Calculated properties

[DFT-r2SCAN] Ca5MgPd6 (Immm) (remark: metallic, and in good metals electrons carry most of the heat): bulk over shear modulus = 2.89, longitudinal sound speed = 4.04 km/s, transverse sound speed = 1.97 km/s, mean sound speed = 2.21 km/s, Debye temperature = 240 K, minimum lattice thermal conductivity = 0.59 W/(m K)
[r2SCAN+U+rVV10] KLiMnI4 (I-4, no. 82): distance to the next valence band of its spin = 0.41 eV